Compound  Space group  Case  Theory  Result
orthorhombic K3Cs3O2Br2  Fmmm  -  SevenNet-0+D3(BJ) (machine-learned potential)  lowest optical phonon at the zone centre (negative if imaginary) -40.81 cm⁻¹
matlockite-type CaFBr  -  -  PBEsol  lowest optical phonon at the zone centre (negative if imaginary) 78.41 cm⁻¹; mean electronic relative permittivity 3.345; long-wavelength refractive index (mean over directions) 1.829; birefringence (extraordinary less ordinary index) -0.082
tetragonal TaLuO4  P-4m2  at 12 GPa  PET-OMat-S (machine-learned potential)  lowest optical phonon at the zone centre (negative if imaginary) -102.6 cm⁻¹
hexagonal Ge3C2Si  P6_3/mmc  -  r2SCAN  lowest optical phonon at the zone centre (negative if imaginary) -99.79 cm⁻¹
monoclinic LiNa2Sb3S6  P2/m  -  PET-MAD-S 1.6 (machine-learned potential)  lowest optical phonon at the zone centre (negative if imaginary) -237.9 cm⁻¹
tetragonal GaInN2  P-4m2  +1.8% shear strain between [110] and [001]  PBEsol  lowest optical phonon at the zone centre (negative if imaginary) 146.0 cm⁻¹
tetragonal TiNbHf2O8  I-42m  -  MACE-MPA-0+D3(BJ) (machine-learned potential)  lowest optical phonon at the zone centre (negative if imaginary) 89.81 cm⁻¹
orthorhombic MoWSe4  Pmmn  +1% uniaxial strain along [010]  r2SCAN+D3(BJ)-ATM  lowest optical phonon at the zone centre (negative if imaginary) 20.07 cm⁻¹
Ni2NH  P-4m2  -  LDA  lowest optical phonon at the zone centre (negative if imaginary) 151.6 cm⁻¹
cubic Cd3Sb2  Pn-3m  -  PBEsol  lowest optical phonon at the zone centre (negative if imaginary) -40.66 cm⁻¹
Cd2WMoO8  P2  -  PBE  lowest optical phonon at the zone centre (negative if imaginary) 68.19 cm⁻¹
hcp Ir  -  -2% biaxial strain in the (0001) plane  PET-MAD-S 1.6 (machine-learned potential)  lowest optical phonon at the zone centre (negative if imaginary) 100.4 cm⁻¹
tetragonal TaSi4Ge5  I-4m2  -  GFN1-xTB (tight binding)  lowest optical phonon at the zone centre (negative if imaginary) 22.22 cm⁻¹
hexagonal Al6PtNi  P-6m2  -  EAM (force field)  lowest optical phonon at the zone centre (negative if imaginary) -30.38 cm⁻¹
hexagonal CrTiB  P-62m  -  PET-OMat-S (machine-learned potential)  lowest optical phonon at the zone centre (negative if imaginary) 182.6 cm⁻¹
B1 GeC  -  +3% biaxial strain in the (001) plane, other dimensions held  PBEsol  lowest optical phonon at the zone centre (negative if imaginary) -144.4 cm⁻¹
trigonal SnAl2CdO6  P-3m1  -  rev-vdW-DF2  lowest optical phonon at the zone centre (negative if imaginary) 53.16 cm⁻¹
NiCoZnSi  F-43m  at 6 GPa  PET-OMat-S (machine-learned potential)  lowest optical phonon at the zone centre (negative if imaginary) 183.6 cm⁻¹
trigonal InScYN3  P3m1  -  MACE-MPA-0 (machine-learned potential)  lowest optical phonon at the zone centre (negative if imaginary) 63.21 cm⁻¹
WS2  -  sheet  optB88-vdW  lowest optical phonon at the zone centre (negative if imaginary) 285.0 cm⁻¹
rhombohedral AlIn  R-3m  -  r2SCAN  lowest optical phonon at the zone centre (negative if imaginary) 52.13 cm⁻¹
trigonal WTaC  P3m1  -  SevenNet-l3i5 (machine-learned potential)  lowest optical phonon at the zone centre (negative if imaginary) 105.1 cm⁻¹
monoclinic NbTaP2O10  Pm  -  PET-OMAD-S (machine-learned potential)  lowest optical phonon at the zone centre (negative if imaginary) -466.3 cm⁻¹
Mo2Se3Te  P3m1  -1.5% uniaxial strain along [0001]  PBE+D3(BJ)  lowest optical phonon at the zone centre (negative if imaginary) 34.12 cm⁻¹